Calculated properties

When ErMgF$_5$ (space group Immm, #71) is calculated with r²SCAN, the cell volume per atom is 11.3 Å^3/atom. When Hg3ZnSe4 (space group I-42m) is calculated with r2SCAN+rVV10, the cell volume per atom is 27.2 Å^3/atom. We ran the Wannier-Mott model (on r2SCAN's masses and permittivity) on rock-salt RbF and found that its exciton binding energy E$_b$ (Wannier–Mott model) is 1.390 eV and its Wannier exciton Bohr radius a$_X$ is 2.6 Å. When Sr$_2$Cu(PO$_4$)$_2$ (space group C2/m, #12) is calculated with r²SCAN, the highest magnetic moment on any atom is 0.68 Bohr magnetons, the μ$_{0M}$ is 0.00 T and the energy change from FM to the most stable non-FM ordering is -16 meV per magnetic atom. We ran PBEsol on tetragonal KN$_3$ and found that its formation energy per atom is -0.21 eV atom⁻¹. Experimentally, it has a formation enthalpy of -0.33 kcal/mol. We ran r2SCAN+D3 on Zr$_2$OsPtSb$_2$ (space group Pmn2$_1$, #31) and found that its net magnetic moment μ is 0.00 μB per atom. When NH4FeS2 (space group C2/m) (transition: Néel) is calculated with PBE linear response, mean field, the T_N^MFA (linear response) is 2160 K. When cubic RbGeBr$_3$ (space group Pm-3m, #221) is calculated with HSE06+D3, the calculated direct band gap is 0.69 eV, the crystallographic density D$_x$ is 4.11 g/cm³ and the decomposition energy ΔE$_d$ (compound minus competing phases) is 23 meV atom⁻¹. When AgCuInGaSe$_4$ (space group I-4, #82) is calculated with r2SCAN+rVV10, the formation energy per atom is -0.53 eV atom⁻¹. We ran r2SCAN+rVV10 on TiTaNb$_5$Mo (space group R3m, #160) and found that its calculated VBM–CBM gap is 0.00 eV. We ran the learned potential PET-OMATPES, at its own relaxed structure and not DFT's on LiV$_2$SiO$_6$ (space group C2, #5) and found that its MLIP-relaxed volume is 10.87 Å^3/atom, its MLIP formation energy (MLIP-relaxed structures) is -2.659 eV atom⁻¹ and its ML-potential decomposition energy (negative if stable, all structures relaxed with the same potential) is 62 meV atom⁻¹. We ran a test of r2SCAN+U's magnetic order (no splitting calculated) on NiSO4·H2O (space group C2/c) and found that its average altermagnetic spin splitting (HSE06) is 0.000 eV. We ran r²SCAN on GdRu$_4$Ge$_4$Sb$_2$ (space group I-42m, #121) and found that its net magnetic moment μ is 0.00 μB per atom. We ran r²SCAN on Ba$_2$ZrSnO$_6$ (space group P4/mmm, #123) and found that its formation energy per atom is -3.04 eV atom⁻¹. When BaNi$_2$As$_4$ (space group Immm, #71) is calculated with r²SCAN, the formation energy per atom is -0.55 eV atom⁻¹. When CoB$_2$O$_4$ (space group I-4, #82) is calculated with r2SCAN+U, the cell volume per atom is 8.4 Å^3/atom.